formula & space group & system & functional & remark & result \\
\hline
amorphous gallium zinc oxide with an atomic Ga:Zn ratio of 1:1 & - & Ga atom (bonded to 5 O at 1.85 to 1.99 Å), pristine, quenched model 8 & HSE06 on r²SCAN geometries & such values missed their lab check; a learned potential made the glass & quadrupole coupling C_Q of ⁷¹Ga 14.5 MHz \\
Pb-doped Sr4Ti3O10 (Ruddlesden-Popper phase, 2 Sr replaced per 2 formula units) & - & most stable configuration found, fully relaxed (zero stress), space group P-1, RP cell axes ordered a ≤ b, single domain, clamped, 0 K & r²SCAN+rVV10 with PBEsol's Born charges and ε∞ & this method missed its lab check; functionals disagree on whether it's polar & lowest principal static permittivity 82.5; middle principal static permittivity 261; highest principal static permittivity 458 \\
tetragonal SrTiO3 & I4/mcm & vacancy of Ti, net spin 1 μB at charge -3 and 0 μB at charge -4 & HISS & one charge is never the lowest (negative U); depends on the cell's size; may include a distortion of the host itself; such barriers missed their lab check, and real ones can be far lower & classical capture barrier from the configuration-coordinate curves (electron capture at charge -3) 0.19 eV \\
Co on a Si site at the Σ5 (310)[001] symmetric tilt grain boundary of CaF2-type NiSi2 & - & 1 solute atom per 0.92 nm² & PBEsol & not checked against measurements & segregation energy from a substitutional site in bulk NiSi2 (negative if bound) (most stable site) -0.04 eV \\
HfO2 & Pca21 & Si on Hf's site next to a vacancy of O, charge +1, spin 1/2, on the O site with 4 Hf at a mean 2.18 Å, about C1 symmetry, nucleus: Si with 5 O at 1.74 to 1.86 Å, part of the defect, 3.77 Å from the atom with the most spin & r²SCAN on HSE06 geometries & the electron may be partly the host's own & net spin on the atom (in its Voronoi cell) 0.001 electrons \\
bixbyite In2O3 & #206 & Mg_In–v_In, In sites with 6 O ligands, mean bond length 2.18 Å, and 6 O ligands, mean bond length 2.19 Å, net spin moment 4 μB when the charge is +2 and 3 μB when it is +1 & r²SCAN + one-dimensional multiphonon theory with HSE06 coupling & the same atoms are lower as another defect; one charge would lose its carrier to a band; from an extrapolated curve; other routes probably dominate; such values missed their lab check badly, and real capture can be far faster & direct multiphonon capture cross-section at 300 K (electron capture at charge +2) 2.8e-22 cm² \\
transition state of the gas-phase protolysis Si(CH3)3(N(CH3)2) + CH3SH → Si(CH3)2(N(CH3)2)(SCH3) + CH4 & - & singlet reaction channel & ωB97X-D3(BJ) & - & Si-C distance (breaking bond) 2.22 Å; Si-C Mayer bond order (breaking bond) 0.54; H-S distance (breaking bond) 1.79 Å; H-S Mayer bond order (breaking bond) 0.37; Si-S distance (forming bond) 2.72 Å; Si-S Mayer bond order (forming bond) 0.43 \\
the reaction SiCl2I* → SiClI* + Cl* on Si/Ti-terminated Ti5Si3(0001) & - & - & optB88-vdW//rev-vdW-DF2 & not checked against measurements; the program warned about an electronic state & reaction energy (each species adsorbed separately) -1.47 eV \\
aqueous 1:1 reaction between [Ge(C3H2O4)(OH)4]²⁻ and neutral C3H4O4 yielding [Ge(C3H2O4)2(OH)2]²⁻ with loss of 2 H2O & - & ligand, in any protonation state: malonate & PBE0-D3(BJ)/SMD//B3LYP-D4 with no outer waters & not checked against measurements, and ωB97M-V/SMD's mean absolute error on binding constants is 9.3 log units & log10 of the equilibrium constant at 25 °C 9.2 \\
HfSiO4 & #141 & Fe_Hf, spin state with total moment 5 μB for defect charge -1 and 4 μB for defect charge -2 & HISS & this method missed its lab check & transition level above valence band (-1/-2) 4.30 eV; transition level below conduction band (-1/-2) 3.91 eV \\
monolayer BN on a polar monolayer of CuInP2Se6 & - & √7×√7 on 1×1 cells, rotated by 19°, the polar layer strained to fit, the polar layer's dipole towards BN, which lies on its side with the Cu & optB86b-vdW & not checked against measurements; sensitive to the choice of valence shells & interlayer binding energy 19.20 meV/Å²; interlayer spacing between the facing atomic planes 3.430 Å \\
gas-phase dissociative ionization e⁻ + MnCp(C2Me2)(CO) → MnCp(CO) + MeC≡CMe⁺ + 2 e⁻ & - & C2Me2: 2-butyne & r²SCAN-D4//ωB97X-D3(BJ) & not checked against measurements; a ground state's spin is unsure & thermochemical threshold energy at 0 K 10.49 eV \\
clean (110) surface of tungsten & - & band of the skeletal bend at C bonded to three C and Ru (the 3rd highest in wavenumber of 3 such; 2 modes per cell) at the reacting site after the step Ru(dmbd)(CO)3 → Ru(dmbd)(CO)2* + CO* (dmbd = 2,3-dimethylbutadiene), 1.1 nm² surface cell & r²SCAN+rVV10 & such values missed their lab check in r2SCAN+rVV10; the product may have lower forms & harmonic wavenumber (intensity-weighted mean) 444 cm-1; harmonic wavenumber with D in place of H 383 cm-1 \\
reaction CoCp(CO)2(g) + 5 HCOOH(g) → Co(s) + 12 CO(g) + 15/2 H2(g) & - & - & RPBE//rev-vdW-DF2 & this method missed its lab check, putting depositions too far uphill & electronic reaction energy 11.49 eV; reaction free energy with each gas at 1 bar (200 °C) 0.40 eV; reaction free energy with each gas at 1 bar (300 °C) -1.47 eV; reaction free energy with each gas at 1 bar (400 °C) -3.36 eV \\
OH-terminated α-cristobalite SiO2(101), 4.9 single SiOH/nm² & - & reaction O-WF5* + AlMe3 → O-WMeF4* + AlMe2F (ligand swap with a co-reactant; following O-H* + WF6 → O-WF5* + HF; the grafted W is bonded to one O of the surface), 1.63 nm² supercell & RPBE//r²SCAN+rVV10 & not checked against measurements; a higher saddle may lie on the way; a lower path may exist & activation barrier (from the adsorbed state) 0.75 eV; transition-state energy (relative to the separated reactants) 0.71 eV; reverse barrier (from the adsorbed products) 0.16 eV \\
aqueous [Co(C6H5N3)(OH)(H2O)4]²⁺ & - & octahedral, singlet, ligand bound by 1 ring N, protonated at ring N; ligand, in any protonation state: benzotriazole & ωB97M-V/SMD//B3LYP-D4 with no outer waters & - & HOMO energy -9.452 eV; LUMO energy (may be a diffuse state) -0.611 eV; continuum solvation energy -858.6 kJ/mol; dipole moment (about the center of mass) 13.36 D \\
surface reaction WF6_ad → WF5_ad + F_ad on Si-terminated WSi2(112) (tetragonal phase) in the presence of 6.4 coadsorbed Cl per nm² & - & supercell area of 1.24 nm² & harmonic transition-state theory on r²SCAN+rVV10//rev-vdW-DF2 & the same calculation in rev-vdW-DF2 missed its lab check on clean surfaces' barriers; the layer has a lower arrangement that the search missed; the surface itself rearranges; may include a further rebuilding of the surface; may be too fast, as any rise to the separated fragments isn't counted & log10 of the reaction probability per collision from the gas (300 °C, if the layer doesn't block it) -4.8 \\
Pb single atom on a free-standing 1H-WSe2 monolayer with a single O-for-Se substitution in the top Se layer & - & - & r²SCAN+rVV10 & not checked against measurements; assumes that the spin changes freely & barrier to pass through the sheet from where it lands (from above) 5.93 eV; barrier to pass through the sheet from where it lands (from below) 5.70 eV \\
B(NH2)(OH)–NHB(NH2)2 cluster model of boron nitride with its B–N bond cleaved by HF plus H3O⁺ in aqueous solution & - & 3 more waters included explicitly, 1 mol dm⁻³ etchant with its components already associated, proceeds associatively & PBE0-D3(BJ)/SMD//B3LYP-D4 & this method missed its lab check; no saddle was found, so a constrained structure stands in for it & Gibbs energy of the third transition state relative to the separated reactants (B-N breaks, 25 °C) -21.6 kJ/mol \\
single Ti adatom on monolayer h-BN under 1.5% of biaxial tension & - & - & transition-state theory on rev-vdW-DF2 with r²SCAN+rVV10's prefactor & the same calculation in r2SCAN+rVV10 missed its lab check on barriers; a closer site of lower spin may have been missed & rate per path of hopping in the easiest direction (25 °C) 1.8e+09 s⁻¹; rate per path of hopping in the easiest direction (100 °C) 9.2e+09 s⁻¹; rate per path of hopping in the easiest direction (250 °C) 5.9e+10 s⁻¹; rate per path of hopping in the easiest direction (400 °C) 1.7e+11 s⁻¹ \\
the reaction Mo(NH2)(PF3)4* → Mo(NH)(PF3)4* + H* on Mo/N-terminated β-Mo2N(001) & - & - & r²SCAN+rVV10//rev-vdW-DF2 & this method puts whole depositions too far uphill; a bond is so stretched that an adsorbate may be little more than its pieces & reaction energy (each species adsorbed separately) -0.05 eV \\
TiN & #225 & free-standing [110] NW (diameter 1.58 nm), 62 atoms per unit cell, composition Ti31N31, T = 300 K, transport along the wire axis & r2SCAN & not checked against measurements; magnetic here, unlike the bulk, perhaps spuriously & ballistic conductance (Fermi level shifted by -0.2 eV) 9.21 G₀; ballistic conductance (Fermi level shifted by -0.1 eV) 9.42 G₀; ballistic conductance (Fermi level shifted by +0.1 eV) 10.7 G₀; ballistic conductance (Fermi level shifted by +0.2 eV) 12.1 G₀ \\
Ge(111), with one H on each top Ge atom & - & etch step (*Ge)SiH2(OH) + HF(g) + H2O(g) → *GeH + H2O(g) + SiH2F(OH)(g) (HF breaking the last Si-Ge back bond, with H2O as the proton's relay), 1.25 nm² cell & transition-state theory on HSE06-D3(BJ)//r²SCAN+rVV10 with a CCSD(T) cluster correction & r2SCAN+rVV10 missed its lab check on barriers & log10 of the rate constant of crossing the barrier in s⁻¹ (from the adsorbed state, 25 °C) -9.1; log10 of the rate constant of crossing the barrier in s⁻¹ (from the adsorbed state, 250 °C) -0.9; log10 of the rate constant of crossing the barrier in s⁻¹ (from the adsorbed state, 600 °C) 3.3 \\
the gas-phase dissociative ionization e⁻ + W(CO)5(thf) → W(CO)5 + THF⁺ + 2 e⁻ & - & thf: tetrahydrofuran & B2GP-PLYP-D3(BJ)//ωB97X-D3(BJ) & not checked against measurements & thermochemical threshold energy at 0 K 10.77 eV \\
hydroxylated monoclinic ZrO2(001) surface bearing 7.5 bridging OH per nm² & - & reaction O-H* + Ti(NMe2)4 → O-Ti(NMe2)3* + HNMe2 (first ligand exchange), cell area 1.07 nm² & rev-vdW-DF2//r²SCAN+rVV10 & not checked against measurements; crowded by its periodic images & adsorption energy before reaction (negative if bound) -1.19 eV \\
amorphous In-Ga-Zn oxide (In:Ga:Zn = 3:1:2) & - & O atom (bonded to 2 In, 1 Ga and 1 Zn; 3.45 Å from the defect) at interstitial H (charge +1; as a hydroxyl; nearest metals In at 2.5 Å, Ga at 2.5 Å, In at 2.6 Å, In at 2.7 Å and Zn at 2.8 Å) & r2SCAN & not checked against measurements; a learned potential made the glass; without the cell's charged background, about 0.2 eV higher per unit of positive charge; with the core hole its sign may differ & initial-state O 1s binding-energy shift (relative to its element's mean in the defect-free film) 0.54 eV; initial-state O 1s binding-energy shift (relative to the same atom without the defect) 0.17 eV \\
wurtzite GaN & #186 & B_Ga–Ca_Ga, charge -1, Cs symmetry, local vibrational mode: the 4th highest of 8 found about its light atoms, mostly of atoms other than the defect's B & r2SCAN & the structure may be metastable in r2SCAN; may lie within the host's longitudinal optical band & share of the mode's kinetic energy (on an N 1.46 Å from the defect's B) 0.32; share of the mode's kinetic energy (on an N 1.56 Å from the defect's B, the higher in share of 2 such) 0.14; share of the mode's kinetic energy (on an N 1.56 Å from the defect's B, the lower in share of 2 such) 0.13; share of the mode's kinetic energy (on a nearby N, the higher in share of 2 such) 0.12; share of the mode's kinetic energy (on a nearby N, the lower in share of 2 such) 0.08 \\
aqueous-phase reaction of OH⁻ with Ge(GeH3)2F-GeH3 (Ge cluster model) that breaks the Ge-Ge bond & - & plus 3 explicit H2O, etchant conc. 1 M, proceeding associatively & r²SCAN-D4/SMD//B3LYP-D4 & this method missed its lab check; no saddle was found, so a constrained structure stands in for it & Gibbs energy of the first transition state relative to the separated reactants (Ge-O forms, 25 °C) 28.1 kJ/mol; Gibbs energy of the second transition state relative to the separated reactants (Ge-Ge breaks, 25 °C) 70.9 kJ/mol \\
(V_N + 2H) defect near the interface of Si3N4 with the Si(001) substrate & - & 0.3 Å into the a-Si3N4 from interface 1 & r2SCAN & one site in one model; the carrier is trapped on other atoms nearby; the defect moves or rebonds away from this site; the passivant doesn't stay bonded at the defect; a nearby site is lower; a lower state of another sort isn't counted; includes a wider rearrangement of the stack; not checked against measurements & binding energy (positive if bound) relative to 2 free H atoms (charge 0 before and after) 6.55 eV \\
heavily doped BAs (F-43m) with 1.56% substitution of B by Be ([Be] = 5.7×10²⁰ cm⁻³) & - & periodically doped with neutral impurities, r2SCAN cell parameters from before doping, excluding SOC & LAK on r²SCAN geometries & not checked against measurements & band velocity relative to the undoped band's (corrected for the array's band folding, at the Fermi surface) 0.97; spectral weight kept by the unfolded band (at the Fermi surface) 93 %; share of the band on Be (at the Fermi surface) 2.2 %; share of the band on the replaced atom before doping (at the Fermi surface) 0.7 % \\
Rh & #225 & C_i-O_i defect pair, 108-site supercell, C–O distance 2.24 Å, 3 shared host neighbors, C coordinated by 6 Rh and O by 4 Rh & r2SCAN & - & change in the relaxation volume on pairing 0.6 Å³; largest displacement of a host atom 0.44 Å; Bader charge of C -0.51 e; shortest C-Rh distance 1.91 Å; Bader charge of O -0.83 e; shortest O-Rh distance 1.83 Å \\
cluster of 5 Zn atoms on a MoTe2 monolayer & - & lowest total energy among the structures sampled, no cluster-surface reaction & PBEsol & the same calculation in r2SCAN+rVV10 missed its lab check & binding energy per atom against isolated adatoms (positive if bound) 0.36 eV; energy to detach one atom as an isolated adatom 0.55 eV; energy per atom relative to the bulk metal 1.02 eV; binding energy per atom against free atoms (positive if bound) 0.56 eV; energy to split into adsorbed clusters of 3 and 2 atoms 0.65 eV \\